First-principles data

Si2O3F2 (Fdd2); DD-r²SCANH; theoretical band gap: 11.51 eV
CaCuN (P42/mmc); the RPA on formation and cohesion (on PBEsol's orbitals); ACFDT-RPA formation energy: -0.55 eV per atom; RPA atomization energy per atom: 3.73 eV per atom
Li2TiO3 (P4/nmm); DFT-r2SCAN; magnetization M: 0.00 Bohr magnetons per atom
F5O2Pb2V (P-1); DFT-HSE06; theoretical smallest valence-to-conduction band separation at the same k-point: 3.95 eV
ClCo2Na2S2 (I4/mmm); r²SCAN+rVV10 (remark: the magnetic order is undecided); magnetization M: 0.71 Bohr magnetons per atom
CaHMnN (R-3m); r²SCAN+rVV10; maximum local magnetic moment: 3.47 μB; net magnetization: 0.00 T
B2LiNaO4 (I-4); DFT-r2SCAN; E_form: -2.42 eV per atom
Eu2H7Re (Fmm2); DFT-r2SCAN; E_form: -0.52 eV per atom
CsGeIr2Si (I4mm); DFT-r2SCAN; magnetization M: 0.00 Bohr magnetons per atom
Cu2S (R-3m); r²SCAN+rVV10; density: 6.06 g/cm3; energy above the convex hull of competing phases: 102 meV/atom; cohesive energy per atom: 3.90 eV per atom; vs lab value: Cu2S (orthorhombic): density = 5.6 g/cm³ (298 K); Cu2S (phase not stated): cohesive energy = 3.55 eV per atom (heats of formation)
FeMgO10Ti4 (Amm2); r²SCAN+U; maximum local magnetic moment: 3.40 μB; net magnetization: 0.00 T; energy advantage of parallel spin alignment over the best alternative arrangement: -12 meV per magnetic atom
BeMnO4Si (I212121); r²SCAN+U; average volume per atom: 9.7 Å^3/atom